r2SCAN+rVV10 gives PbZr3O2 [P-4m2] an average volume per atom of 17 A^3/atom.

r2SCAN meta-GGA predicts that InZr3N5 [P63mc, #186] has an average volume per atom of 14 A^3/atom.